DFT results

## CuCdGaS3 [Cm], -1.5% biaxial strain in the (001) plane
DFT (PBEsol) results
remark: without LO-TO splitting
highest optical phonon frequency at Γ: 370 cm^-1

## Ca4SnAs7 [Cm]
HSE06 hybrid DFT results
formation energy: -0.75 eV/atom

## NbRuRhGa [F-43m]
HISS results
computed bandgap: 0.00 eV

## Te2O3F2 [P-1], ε_biax = +1% in the (001) plane
rVV10 results
frequency of the lowest Γ-point optical mode (negative values denote imaginary frequencies): 68.62 cm^-1

## Pb3CdSe3Te [R3m]
DFT (PBEsol) results
formation energy: -0.47 eV/atom

## Cd2SeTe [Pmn21]
DFT (PBEsol) results
remark: without LO-TO splitting
highest optical phonon frequency at Γ: 182 cm^-1

## InB2AsSb2 [P3m1]
BEEF-vdW results
mean atomic volume: 22.3 Å3/atom

## Si3CO8 [C2]
DFT-LDA results
mean atomic volume: 11.1 Å3/atom